Compound; Space group; Theory; Result
Pb2NiWO6; No. 225; r²SCAN+U; "mean Bader charge (Pb) 1.48 e; mean Bader charge (Ni) 1.40 e; mean Bader charge (W) 3.17 e; mean Bader charge (O) -1.25 e"
La6Rh20P13; No. 147; r²SCAN; "field gradient Vzz (La) -5.34 ×10²¹ V/m²; field gradient's asymmetry (La) 0.97; quadrupole coupling size (La) 26.6 MHz; highest NQR line (La) 5.12 MHz"
Cs3AgCd2F9; No. 164; r²SCAN; states at the Fermi level 0.19 per eV per atom
V3WSe8; Cm; r²SCAN+rVV10; largest spin moment within a sphere 1.13 μB